DFT results

gallia in C2/m, #12, β-gallia-type structure, axes b < c < a, β = 104°, in shear on (100) along [010], other stresses relaxed
functional: DFT-r2SCAN
remark: not checked against measurements; the functionals may not fail in the same way; in r2SCAN an instability sets in before the peak; the crystal gives way abruptly
engineering shear strain γ at the ideal shear strength: 15.8 %

iridium in Fm-3m, #225, in shear on (111) along [-1-12], other stresses relaxed
functional: DFT-r2SCAN
remark: not checked against measurements; in r2SCAN an instability sets in before the peak
engineering shear strain γ at the ideal shear strength: 19.1 %

aluminium oxide in R-3c, #167, corundum-type structure, in shear on (0001) along [1-100], other stresses relaxed
functional: DFT-r2SCAN
remark: not checked against measurements
engineering shear strain γ at the ideal shear strength: 17.5 %

ruthenium metal in P6$_{3}$/mmc, #194, in shear on (10-10) along [0001], other stresses relaxed
functional: RPBE
remark: not checked against measurements
engineering shear strain γ at the ideal shear strength: 13.4 %

calcium fluoride in Fm-3m, #225, fluorite-type structure, in shear on (111) along [11-2], other stresses relaxed
functional: RPBE
remark: not checked against measurements; in r2SCAN an instability sets in before the peak
engineering shear strain γ at the ideal shear strength: 17.5 %

ZrO2 in P42/nmc, tetragonal structure, in shear on (011) along [100], other stresses relaxed
functional: DFT-r2SCAN
remark: not checked against measurements
engineering shear strain γ at the ideal shear strength: 3.5 %

boron nitride in F-43m, #216, in shear on (111) along [11-2], other stresses relaxed
functional: DFT-PBEsol
remark: not checked against measurements
engineering shear strain γ at the ideal shear strength: 35 %

silicon carbide in P6$_{3}$mc, #186, 4H polytype, in shear on (0001) along [2-1-10], other stresses relaxed
functional: DFT-r2SCAN
remark: not checked against measurements
engineering shear strain γ at the ideal shear strength: 31.5 %

molybdenum in Im-3m, #229, in shear on (123) along [11-1], other stresses relaxed
functional: DFT-PBEsol
remark: not checked against measurements
engineering shear strain γ at the ideal shear strength: 24.5 %

RuAl in Pm-3m, in shear on (112) along [11-1], other stresses relaxed
functional: DFT-r2SCAN
remark: not checked against measurements; run without spin, though a magnetic state lies lower at the highest stress; in r2SCAN an instability sets in before the peak
engineering shear strain γ at the ideal shear strength: 26.5 %

titanium disilicide in Fddd, #70, C54 structure, axes b < a < c, in shear on (011) along [01-1], other stresses relaxed
functional: DFT-r2SCAN
remark: not checked against measurements; in r2SCAN an instability sets in before the peak
engineering shear strain γ at the ideal shear strength: 24.5 %

tungsten carbide in P-6m2, #187, WC-type structure, in shear on (0001) along [1-100], other stresses relaxed
functional: DFT-r2SCAN
remark: not checked against measurements
engineering shear strain γ at the ideal shear strength: 15.6 %

tantalum metal in Im-3m, #229, in shear on (110) along [001], other stresses relaxed
functional: DFT-PBEsol
remark: not checked against measurements; in r2SCAN an instability sets in before the peak
engineering shear strain γ at the ideal shear strength: 35 %

titanium in P6$_{3}$/mmc, #194, in shear on (0001) along [1-100], other stresses relaxed
functional: RPBE
remark: not checked against measurements; in r2SCAN the structure is unstable, or nearly so, even before it's strained; sensitive to the electronic smearing; earlier instabilities weren't tested
engineering shear strain γ at the ideal shear strength: 17.5 %

silicon in Fd-3m, #227, in shear on (110) along [001], other stresses relaxed
functional: DFT-PBEsol
remark: not checked against measurements
engineering shear strain γ at the ideal shear strength: 28 %

zirconium diboride in P6/mmm, #191, AlB2-type structure, in shear on (0001) along [2-1-10], other stresses relaxed
functional: DFT-r2SCAN
remark: not checked against measurements; in r2SCAN an instability sets in before the peak
engineering shear strain γ at the ideal shear strength: 28 %

gold in Fm-3m, #225, in shear on (110) along [1-10], other stresses relaxed
functional: DFT-PBEsol
remark: not checked against measurements; so low a stress is rough, and there may be a later peak
engineering shear strain γ at the ideal shear strength: 14 %

niobium mononitride in Fm-3m, #225, in shear on (111) along [11-2], other stresses relaxed
functional: DFT-r2SCAN
remark: not checked against measurements; in r2SCAN the structure is unstable, or nearly so, even before it's strained; earlier instabilities weren't tested
engineering shear strain γ at the ideal shear strength: 9.4 %

HfO2 in P21/c, baddeleyite structure, axes a < b < c, β = 100°, in shear on (011) along [-100], other stresses relaxed
functional: DFT-PBEsol
remark: not checked against measurements; the functionals may not fail in the same way
engineering shear strain γ at the ideal shear strength: 16.9 %

magnesia in Fm-3m, #225, in shear on (001) along [110], other stresses relaxed
functional: RPBE
remark: not checked against measurements
engineering shear strain γ at the ideal shear strength: 21 %

niobium metal in Im-3m, #229, in shear on (112) along [-1-11], other stresses relaxed
functional: DFT-r2SCAN
remark: not checked against measurements; the structure may change to another form before the highest stress
engineering shear strain γ at the ideal shear strength: 21 %